First-principles data

Compound & Symmetry & System & Method & Remark & Result \\
\hline
Ir$_{3}$Si & #140 & substitutional Cd on the Ir site (Cd$_\text{Ir}$) (12-fold site), Cd doping level: 4.17% & MS-PBEl & - & density of states within about 0.4 eV of the Fermi level 0.508 states/eV per atom \\
IrRh$_{2}$Al$_{8}$ & #1 & - & SCAN & - & density of states within about 0.4 eV of the Fermi level 0.326 states/eV per atom \\
IrAg$_{2}$Zn$_{6}$ & #12 & - & r²SCAN & - & density of states within about 0.4 eV of the Fermi level 0.249 states/eV per atom \\
Zr$_{5}$Si$_{3}$ & #69 & substitutional Hf on the Zr site (Hf$_\text{Zr}$) (14-fold site), on 1 of 20 sublattice sites & GGA-PBEsol & - & density of states within about 0.4 eV of the Fermi level 0.931 states/eV per atom \\
RuWNiCuAl$_{4}$ & #42 & - & r²SCAN & - & density of states within about 0.4 eV of the Fermi level 0.329 states/eV per atom \\
MnFeSn4 & I422 & Cr substituting for Mn, 1 in 4 & r²SCAN+rVV10 & - & density of states within about 0.4 eV of the Fermi level 0.516 states/eV per atom; spin polarisation near the Fermi level -19.43 %; net spin moment of the cell 19.68 μB; largest spin moment on one atom 3.370 μB \\
D022 NbAl$_{3}$ & - & substitutional Ge on the Al site (Ge$_\text{Al}$) (site 2 of 2), on 1 of 27 sublattice sites & GGA-PBEsol & - & density of states within about 0.4 eV of the Fermi level 0.186 states/eV per atom \\
Mg$_{4}$AuSn & #166 & substitutional Zn on the Mg site (Zn$_\text{Mg}$) (10-fold site), on 1 of 16 sublattice sites & r²SCAN+rVV10 & - & density of states within about 0.4 eV of the Fermi level 0.354 states/eV per atom \\
Pt$_{3}$Bi$_{4}$Te$_{2}$ & #157 & - & LDA & - & density of states within about 0.4 eV of the Fermi level 0.458 states/eV per atom \\
Pd$_{2}$AuZn$_{6}$ & #189 & - & r²SCAN & - & density of states within about 0.4 eV of the Fermi level 0.309 states/eV per atom \\
Sr$_{8}$BiSb$_{5}$ & #82 & - & GGA-PBEsol & - & density of states within about 0.4 eV of the Fermi level 0.722 states/eV per atom \\
MoAl$_{5}$ & #167 & substitutional Hg on the Al site (Hg$_\text{Al}$) (next to 9 Al and 3 Mo), on 1 of 40 sublattice sites & LDA & - & density of states within about 0.4 eV of the Fermi level 0.237 states/eV per atom \\
RuCu$_{3}$Al$_{4}$ & #123 & substitutional Ga on the Al site (Ga$_\text{Al}$), on 1 of 16 sublattice sites & GGA-PBEsol & - & density of states within about 0.4 eV of the Fermi level 0.344 states/eV per atom \\
Ag$_{5}$Cu$_{4}$ & #164 & neutral Ag monovacancy (V$_\text{Ag}$) (site 3 of 3), 36 atoms/cell & r²SCAN+D3(BJ) & - & density of states within about 0.4 eV of the Fermi level 0.276 states/eV per atom \\
fcc Ir & Fm-3m & - & GGA-PBEsol & - & density of states within about 0.4 eV of the Fermi level 0.887 states/eV per atom \\
Sc$_{2}$Pt$_{8}$As & #123 & neutral Pt monovacancy (V$_\text{Pt}$) (site 3 of 3), 33 atoms/cell & BEEF-vdW & - & density of states within about 0.4 eV of the Fermi level 0.421 states/eV per atom \\
Sr$_{2}$NiCuAs$_{2}$ & #187 & - & MS2 & doubtful & density of states within about 0.4 eV of the Fermi level 0.360 states/eV per atom \\
Y$_{3}$Zr$_{2}$N$_{4}$ & #164 & - & HSE12s & - & density of states within about 0.4 eV of the Fermi level 0.335 states/eV per atom \\
ZnSbN & #8 & - & rVV10 & doubtful: the average over energy may be far from the value at the Fermi level itself, and can even change the other way & density of states within about 0.4 eV of the Fermi level 0.196 states/eV per atom \\
Cu2HfP2 & P-3m1 & - & r²SCAN+D3(BJ) & - & density of states within about 0.4 eV of the Fermi level 0.129 states/eV per atom \\
YZnGa$_{5}$ & #123 & neutral interstitial Y (Y$_\text{i}$), 28 atoms/cell & GGA-PBEsol & - & density of states within about 0.4 eV of the Fermi level 0.339 states/eV per atom \\
TiNb$_{2}$N$_{3}$ & #187 & substitutional P on the N site (P$_\text{N}$) (next to 6 Nb), on 1 of 12 sublattice sites & r²SCAN & - & density of states within about 0.4 eV of the Fermi level 0.415 states/eV per atom \\
fluorite-type PtSn$_{2}$ & #225 & substitutional Ta on the Pt site (Ta$_\text{Pt}$), on 1 of 8 sublattice sites & r²SCAN & - & density of states within about 0.4 eV of the Fermi level 0.404 states/eV per atom \\
HfNiP & #62 & neutral P monovacancy (V$_\text{P}$), 24 atoms/cell & GGA-PBEsol & - & density of states within about 0.4 eV of the Fermi level 0.507 states/eV per atom \\
Zr2MoSi6 & C222 & neutral Si vacancy (next to 3 Mo, 5 Si and 2 Zr), 36-atom cell & GGA-PBEsol & - & density of states within about 0.4 eV of the Fermi level 0.366 states/eV per atom \\
NbO-type WN & - & neutral W monovacancy (V$_\text{W}$), 48 atoms/cell & r²SCAN+rVV10+SOC & - & density of states within about 0.4 eV of the Fermi level 0.255 states/eV per atom \\
Mg$_{4}$Pt$_{5}$Al & #123 & substitutional Zn on the Al site (Zn$_\text{Al}$), on 1 of 4 sublattice sites & HSE & - & density of states within about 0.4 eV of the Fermi level 0.200 states/eV per atom \\
Zr$_{4}$NbN$_{4}$ & #87 & neutral interstitial Zr (Zr$_\text{i}$), 36 atoms/cell & GGA-PBEsol & - & density of states within about 0.4 eV of the Fermi level 0.373 states/eV per atom \\
Ti$_{2}$Pt$_{2}$Pd & #127 & substitutional Ni on the Pt site (Ni$_\text{Pt}$), on 1 of 12 sublattice sites & GGA-PBEsol & - & density of states within about 0.4 eV of the Fermi level 0.724 states/eV per atom \\
NbCo$_{9}$Al$_{2}$ & #123 & neutral N interstitial (N$_\text{i}$), 48 atoms/cell & r²SCAN & - & density of states within about 0.4 eV of the Fermi level 0.737 states/eV per atom; spin polarisation near the Fermi level -64.47 %; net spin moment of the cell 35.87 μB; largest spin moment on one atom 1.819 μB \\
Mg2Pt3Ga2 & R-3m & - & HSE & - & density of states within about 0.4 eV of the Fermi level 0.191 states/eV per atom \\
ScNi9In2 & R-3m & Lu substituting for Sc, 1 in 4 & r²SCAN+rVV10 & - & density of states within about 0.4 eV of the Fermi level 0.929 states/eV per atom; spin polarisation near the Fermi level -39.98 %; net spin moment of the cell 12.52 μB; largest spin moment on one atom 0.475 μB \\